{"formula": "TaCuSi2", "sg": "P4/nmm", "xc": "r2SCAN", "D(EF) with spin-orbit interaction [per eV per atom]": 0.16, "cohesive energy per atom with spin-orbit coupling (SOC) [eV per atom]": 5.53}
{"formula": "monoclinic Ca6Au3Zn", "sg": "P21/m, monoclinic", "xc": "r2SCAN", "D(EF) with spin-orbit interaction [per eV per atom]": 0.60}
{"formula": "orthorhombic SrHf2S4", "sg": "Cmcm, orthorhombic", "xc": "r2SCAN", "D(EF) with spin-orbit interaction [per eV per atom]": 0.29}
{"formula": "hexagonal Mn5Sb4", "sg": "P-6m2, hexagonal", "xc": "r2SCAN", "D(EF) with spin-orbit interaction [per eV per atom]": 0.58}
{"formula": "CaBi2TaO8", "sg": "Cmmm", "xc": "r2SCAN", "D(EF) with spin-orbit interaction [per eV per atom]": 0.15}
{"formula": "monoclinic Cs2MgU2Te6", "sg": "C2/m, monoclinic", "xc": "r2SCAN+rVV10", "D(EF) with spin-orbit interaction [per eV per atom]": 0.21}
{"formula": "orthorhombic Pd5PtCu2", "sg": "Pbam, orthorhombic", "xc": "r2SCAN", "D(EF) with spin-orbit interaction [per eV per atom]": 1.02}
{"formula": "orthorhombic InSn4Te5", "sg": "Immm, orthorhombic", "xc": "r2SCAN+rVV10", "D(EF) with spin-orbit interaction [per eV per atom]": 0.26}
{"formula": "TmWC2", "sg": "Pnma", "xc": "r2SCAN", "D(EF) with spin-orbit interaction [per eV per atom]": 0.29}
{"formula": "rhombohedral Sc2AgAu4Al", "sg": "R-3m, rhombohedral", "xc": "r2SCAN", "D(EF) with spin-orbit interaction [per eV per atom]": 0.45}
{"formula": "VCrPt6", "sg": "P-6m2", "xc": "r2SCAN", "D(EF) with spin-orbit interaction [per eV per atom]": 1.24, "cohesive energy per atom with spin-orbit coupling (SOC) [eV per atom]": 5.24}
{"formula": "orthorhombic In5Te3", "sg": "Cmcm, orthorhombic", "xc": "r2SCAN+rVV10", "D(EF) with spin-orbit interaction [per eV per atom]": 0.34}
{"formula": "rhombohedral Ba2SrSbO6", "sg": "R-3, rhombohedral", "xc": "r2SCAN", "D(EF) with spin-orbit interaction [per eV per atom]": 0.58}
{"formula": "orthorhombic InSn4", "sg": "Cmmm, orthorhombic", "xc": "r2SCAN", "D(EF) with spin-orbit interaction [per eV per atom]": 0.48}
{"formula": "orthorhombic Y7Ir2Bi2", "sg": "Imm2, orthorhombic", "xc": "r2SCAN", "D(EF) with spin-orbit interaction [per eV per atom]": 0.55}
{"formula": "tetragonal SrLaPt", "sg": "P4/mmm, tetragonal", "xc": "r2SCAN", "D(EF) with spin-orbit interaction [per eV per atom]": 0.67}